[r2SCAN+U] Ag₂CoIO₆ [R3, rhombohedral]: bulk modulus B_0 = 118 GPa
[r²SCAN] Pr₃Th₄N₇ [R3, rhombohedral]: bulk modulus B_0 = 164 GPa
[r²SCAN] Zr₃SiC₂ [P6₃/mmc, hexagonal]: bulk modulus B_0 = 175 GPa
[r²SCAN] Pr₂₃Ir₇Tl₄ [P6₃mc, hexagonal]: bulk modulus B_0 = 58 GPa
[r²SCAN] Sr₂CuNb₅O₁₀ [Pma2, orthorhombic]: bulk modulus B_0 = 166 GPa
[r2SCAN+rVV10] Na₂BaNb₄O₈ [P6₃/mmc, hexagonal]: bulk modulus B_0 = 158 GPa
[r²SCAN] CrMn₅Al₂Si₁₀ [P2, monoclinic]: bulk modulus B_0 = 179 GPa
[r²SCAN] Ca₄YScN₄ [P2/m, monoclinic]: bulk modulus B_0 = 58 GPa